{"formula": "Bi₂Se₃", "sg": "R3̄c", "case": "(0001) face, 6.5 Å slab", "xc": "DFT-HSE06", "γ_surf [J m⁻²]": 0.27}